SG4 gives a (100)-oriented surface of Sc₂Pd₂Ge (C2/c, monoclinic) (8.5 Å slab) (remark: doubtful: it includes the strain energy of another functional's geometry) a surface energy per unit area of 1.66 J m⁻².

PBEsol gives a neutral Zr self-interstitial (Zrᵢ) in Zr₆IrSb₂ (P31m, trigonal) (27-atom supercell, referenced to the pure elements) an E_f of 4.75 eV.

r2SCAN gives Au substituting for Rh (AuRh) in HfRh₂Zn (Fm-3m, cubic) (1 out of 16) an a of 6.248 angstrom, an average nearest-neighbor distance at the 8-coordinate dopant site of 2.751 angstrom and a per-atom volume change ΔV/V0 of 1.016 %.

r2SCAN predicts that Nb on a lattice site (NbAl) in hcp Al (P6₃/mmc, hexagonal) (Nb doping level: 3.12%) has an a of 2.818 angstrom, a c lattice constant of 4.642 angstrom, an average nearest-neighbor distance at the 12-coordinate dopant site of 2.822 angstrom and a per-atom volume change ΔV/V0 of -0.064 %.

vdW-DF-C09 predicts that a (100)-oriented surface of BaMgIn₃ (I-4m2, tetragonal) (9.5 Å slab) has a density of states within about 0.2 eV of the Fermi energy of 0.459 states/eV per atom.

PBEsol gives SrAuP (P2₁3, cubic) (remark: without LO-TO splitting) a highest-frequency Γ mode without LO–TO splitting of 311 1/cm.

PBEsol+D3 predicts that a (010)-oriented surface of CsBr₃ (Pnma, orthorhombic) (16.4 Å slab) has a calculated minimum vertical band gap of 2.178 eV.

PBEsol gives a (010)-oriented film of ScBiS₂ (~7 Å thick ({11-20} of the parent hexagonal lattice), outermost Sc replaced by Y) (remark: doubtful) a vacuum work function of 3.47 eV.